GaAlSeS (P3m1), sheet, 4 layers; LDA (remark: doubtful); ionization energy: 4.42 eV
Ca5S4Se (C2/m), (010) surface, 4.0 Å film; PBEsol+D3; ionization energy: 4.71 eV
InGaNSb(100) (Pmn2$_1$, orthorhombic), film 11.5 angstroms in thickness; LDA; ionization energy: 4.76 eV
BiSb$_3$Te$_6$ (Pm, monoclinic), 2D form, layer number N = 1; rev-vdW-DF2; ionization energy: 5.27 eV
Ga$_3$N$_2$P(100) (Imm2, orthorhombic), film 6.8 angstroms in thickness; PBEsol; ionization energy: 5.49 eV
Bi$_2$Te$_2$Se(010) (P2$_1$/m, monoclinic), film 6.5 angstroms in thickness; HSE06 (remark: doubtful: the cell's symmetry or starting geometry may have kept it from a lower structure); ionization energy: 5.38 eV
NaHF$_2$(001) (Pnnm, orthorhombic), film 6.9 angstroms in thickness; HSE06; ionization energy: 9.89 eV
YMoN3 (Ama2), (100) surface, 5.6 Å film; r2SCAN; ionization energy: 4.41 eV
KMnO4(001) surface (Pnma, orthorhombic), film thickness 3.7 Å; r2SCAN; ionization energy: 7.80 eV
HgZn3S3Se (R3m), (11-20) surface, 9.8 Å film; PBEsol; ionization energy: 5.79 eV
BaCuSF, film, in (100) orientation,, approximately 8 Å thick; HLE17; ionization energy: 4.89 eV
Y$_2$ScN$_3$(11$\bar{2}$0) (P$\bar{3}$m1, trigonal), film 8.4 angstroms in thickness; HSEsol; ionization energy: 3.22 eV